Simulation summary

| Formula | Symmetry | System | Functional | Remark | Result |
|---|---|---|---|---|---|
| LaCoGa3 | I4mm | - | r²SCAN | - | density of electronic states g(E) within roughly 0.2 eV on either side of the Fermi level 0.755 states/eV per atom; polarization-averaged intraband plasma energy 4.126 eV; in-plane Drude plasma frequency 4.427 eV; c-axis unscreened plasma energy 3.446 eV; orientation-averaged ρλ product 11.97 10⁻¹⁶ Ω m²; ρλ figure of merit for basal-plane transport 10.16 10⁻¹⁶ Ω m² |
| tetragonal BGaHfTi$_{2}$ | No. 123 | - | AM05 | without LO-TO splitting | maximum zone-center phonon frequency (no LO-TO splitting) 713 cm⁻¹ |
| BNbO4 | I41/amd | - | DD-RSH-CAM | - | calculated E$_{g}$^dir 5.239 eV |
| tetragonal AgCuGeHgTe$_{4}$ | No. 82 | - | HSE | - | volume 30.5 A^3/atom |
| rhombohedral Na$_{3}$PS$_{3}$ | No. 160 | - | evGW0+BSE | - | lowest direct exciton binding energy 0.852 eV; index of refraction at 589 nm (excitons included) 2.103 |
| tetragonal BiO$_{5}$Ta | No. 85 | - | DD-r2SCANH+SOC | - | calculated E$_{g}$^dir 2.522 eV |
| trigonal C$_{3}$Si$_{2}$Sn$_{3}$ | No. 156 | - | MACE-MPA-0 (machine-learned potential) | - | elastic tensor component C$_{44}$ 32.54 GPa; Poisson's ratio ν$_{H}$ in the Hill approximation 0.374; Vickers hardness (empirical model) 4.378 GPa; polycrystalline P-wave velocity 5.162 km/s; transverse acoustic velocity v$_{T}$ in polycrystalline form 2.318 km/s; θ$_{D}$ from the mean sound velocity 301.3 K |
| monoclinic Ag$_{3}$S$_{2}$TaTe$_{2}$ | No. 5 | - | HSE | - | lowest q = 0 optical phonon frequency ν$_{opt}$ (minus sign if imaginary) 26.77 cm⁻¹ |
| orthorhombic Al$_{3}$NiPd$_{2}$Rh$_{3}$Zn$_{3}$ | No. 44 | - | HSE | - | calculated bandgap 0.00 eV |
| rhombohedral IrNi$_{3}$Y$_{2}$ | No. 166 | - | rSCAN | - | density of electronic states g(E) within roughly 0.2 eV on either side of the Fermi level 0.889 states/eV per atom |
| TiAlGe | P-62m | on the lattice of ScAlGe | r²SCAN | - | average nearest-neighbor distance ⟨d$_{NN}$⟩ 2.614 Å; average nearest-neighbor distance at the 11-coordinate Ti site 2.972 Å |
| tetragonal hafnium nitride iodide | No. 129 | with the lattice vectors of ThNI | HSE06+D3(BJ) | without LO-TO splitting | maximum zone-center phonon frequency (no LO-TO splitting) 560 cm⁻¹ |
| tetragonal BaCdO$_{8}$W$_{2}$ | No. 119 | - | GGA-PBEsol | doubtful | hole effective mass m$_{h}$* harmonically averaged over directions 2.382 m0 |
| cubic AuFe$_{4}$Zr | No. 216 | (001) plane strained biaxially by -1.5% | BEEF-vdW | - | density of electronic states g(E) within roughly 0.2 eV on either side of the Fermi level 0.917 states/eV per atom; near-E$_{F}$ spin polarization -53.45 %; largest atomic spin magnetic moment 2.259 μB; strain energy 4.957 meV/atom; average in-plane stress (σ$_{xx}$ + σ$_{yy}$)/2 (tensile > 0) -3.572 GPa |
| rhombohedral ordered Cd$_{0.5}$Zn$_{0.5}$S | No. 160 | - | r²SCAN | - | volume 22.4 A^3/atom |
| trigonal N$_{4}$Nb$_{2}$TiW | No. 156 | - | rev-vdW-DF2 | - | volume 10.4 A^3/atom |
| rhombohedral Mg$_{7}$S$_{2}$Se$_{3}$Te$_{2}$ | No. 160 | (0001) plane strained biaxially by +2% | GGA-PBEsol | - | volume 27.6 A^3/atom |
| tetragonal ordered LaOBr$_{0.5}$I$_{0.5}$ | No. 99 | - | rev-vdW-DF2 | - | lowest q = 0 optical phonon frequency ν$_{opt}$ (minus sign if imaginary) 74.64 cm⁻¹; mean phonon thermal conductivity κ$_{ph}$ at a temperature of 300 K 4.764 W/m-K; κ$_{lat}$ ⊥ c at room temperature 6.438 W/m-K; κ$_{L}$,c(300 K) 1.417 W/m-K; directionally averaged lattice thermal conductivity at room temperature without isotope scattering 4.784 W/m-K |
| tetragonal NiSiSr | No. 129 | +1% biaxial strain in (001), no Poisson relaxation | r²SCAN | - | density of electronic states g(E) within roughly 0.2 eV on either side of the Fermi level 0.598 states/eV per atom; strain energy 1.974 meV/atom; average in-plane stress (σ$_{xx}$ + σ$_{yy}$)/2 (tensile > 0) 1.069 GPa |
| orthorhombic NO$_{2}$SrTa | No. 46 | - | r²SCAN | - | volume 13.1 A^3/atom |
| LaAuSe2 | Pnnm | - | MN15 | - | calculated E$_{g}$^dir 3.694 eV |
| Y2HfZn3 | C2/m | - | r²SCAN | - | density of electronic states g(E) within roughly 0.4 eV on either side of the Fermi level 0.794 states/eV per atom; maximum zone-centre vibrational frequency of the computational cell 191.2 cm⁻¹ |
| tetragonal ordered Sr$_{0.25}$Ca$_{0.75}$S | No. 123 | - | vdW-DF2 | - | volume 25.9 A^3/atom |
| orthorhombic InMgScZn | No. 47 | - | OFR2 | - | density of electronic states g(E) within roughly 0.2 eV on either side of the Fermi level 0.498 states/eV per atom; avg. Fermi velocity v$_{F}$ 6.274 10⁵ m/s |
| trigonal S$_{5}$SeW$_{3}$ | No. 156 | - | GFN1-xTB (tight binding) | doubtful: it relaxed to a cell whose proportions differ from the given one's by over 8% | lowest q = 0 optical phonon frequency ν$_{opt}$ (minus sign if imaginary) 21.35 cm⁻¹ |
| Y8Si5C | I-4 | -1.2% biaxial strain in the (001) plane | GGA-PBEsol | - | volume 21.9 A^3/atom |
| eta-Ti3N2 | R-3m | at 10 GPa | GGA-PBEsol | - | volume 10.5 A^3/atom |
| trigonal ordered Mg$_{0.125}$Cd$_{0.875}$S | No. 156 | - | GGA-PBEsol | - | K$_{0}$ 61 GPa |
| rhombohedral ordered GeS$_{0.2}$Te$_{0.8}$ | No. 160 | - | GGA-PBEsol | doubtful: it relaxed to a cell whose proportions differ from the given one's by over 8% | density of electronic states g(E) within roughly 0.2 eV on either side of the Fermi level 0.110 states/eV per atom |
| orthorhombic N$_{4}$Nb$_{2}$TiV | No. 25 | - | HSE | - | density of electronic states g(E) within roughly 0.2 eV on either side of the Fermi level 0.327 states/eV per atom |
| Sc2Se2S | Immm | - | r²SCAN | - | volume 23.2 A^3/atom |
| RbYIn2Cl6 | R3 | - | SevenNet-0 (machine-learned potential) | - | elastic tensor component C$_{44}$ 4.53 GPa; Poisson's ratio ν$_{H}$ in the Hill approximation 0.426; polycrystalline P-wave velocity 2.613 km/s; transverse acoustic velocity v$_{T}$ in polycrystalline form 0.940 km/s; θ$_{D}$ from the mean sound velocity 97.28 K |